| crystal | symmetry | case | functional | remark | ionization energy [eV] |
|---|---|---|---|---|---|
| Ag2Cu2TeO6 | C2/m | (010) surface, 4.4 Å film | HSEsol | not the ground state; doubtful: this k-mesh is coarse for a metal | 6.38 |
| GaSF | - | cadmium-for-gallium substitution in a sheet, 1 out of 12 | HISS | - | 9.40 |
| cubic Rb2PoBr6 | Fm-3m, #225 | (111) slab, 6.2-Å-thick slab | r2SCAN meta-GGA | - | 6.70 |
| trigonal KPtO6I | P312, #149 | (11-20) slab, 5.2-Å-thick slab | r2SCAN+D3(BJ)-ATM | - | 6.27 |
| monoclinic TaMo3ReS10 | Cm, #8 | two-dimensional crystal, thickness 1 layer | r2SCAN+rVV10 | - | 5.46 |
| MgSiPAs | - | (010) thin film, approximately 8 Å in thickness, {110}-oriented in the parent tetragonal frame, antimony in place of the outermost arsenic | DFT (PBEsol) | - | 5.07 |
| In2Ga2S3Se | - | two-dimensional crystal | r2SCAN meta-GGA | doubtful | 6.46 |
| rhombohedral CdAt2 | R-3m, #166 | two-dimensional crystal, 4 layers thick | HSE06+D3 | - | 6.34 |
| MgCuAs | P3m1 | (11-20) surface, 8.2 Å film | HSE06 hybrid DFT | - | 4.67 |
| cubic PbPo (lead polonide) | Fm-3m, #225 | (110) slab, 11.6-Å-thick slab | HSE06 hybrid DFT | - | 4.70 |
| ScSiSe3 | - | two-dimensional crystal | r2SCAN meta-GGA | - | 6.52 |
| tetragonal ordered Cd0.6Zn0.4Te | I-4m2, #119 | (100) slab, 6.7-Å-thick slab | HISS | - | 5.90 |